SiF adlayer on Si-terminated Mo3Si(110) (1.35 nm² of surface per periodic cell) was studied in optB88-vdW//rev-vdW-DF2 (remark: not checked against measurements; at best metastable in rev-vdW-DF2; a forced packing, past saturation), where its mean formation energy per adsorbate (14.0 per nm², against HF(g), SiH4(g) and H2(g)) equals -0.95 eV.

an adlayer of atomic O on Si-terminated C54-TiSi2(111) (1.36 nm² cell) was studied in rev-vdW-DF2 (remark: not checked against measurements; the surface itself rearranges; lies above a mixture of thinner and denser layers in rev-vdW-DF2; may be far too high, as forms that rebuild the surface were set aside), where its mean formation energy per adsorbate (15.4 per nm², against O2(g)) equals -3.85 eV.

an adlayer of Me-amd on Si-terminated IrSi(011) (axes b < a < c) (1.57 nm² cell, Me-amd: N,N'-dimethylacetamidinate) was studied in rev-vdW-DF2 (remark: not checked against measurements; a forced packing, past saturation), where its mean formation energy per adsorbate (4.4 per nm², against CH4(g), NH3(g) and H2(g)) equals 3.58 eV and its mean formation energy per adsorbate (5.1 per nm², against CH4(g), NH3(g) and H2(g)) equals 3.97 eV.

Within rev-vdW-DF2, SiH3 adlayer on the Si/Ti-terminated Ti5Si3(0001) surface (1.44 nm² of surface per periodic cell) (remark: not checked against measurements) is found to have a mean formation energy per adsorbate (4.2 per nm², against SiH4(g) and H2(g)) of -1.36 eV and a mean formation energy per adsorbate (5.6 per nm², against SiH4(g) and H2(g)) of -1.13 eV.